Computed values

- ScNbN2 in #141: r²SCAN ρ 6.34 g/cm^3, formation energy with respect to competing phases 146 meV per atom, cohesive energy 6.74 eV atom⁻¹, D(E_F) 0.25 per eV per atom
- (013)-oriented Sc7Ti4N12 surface in #2: GGA-PBEsol work function φ 3.22 eV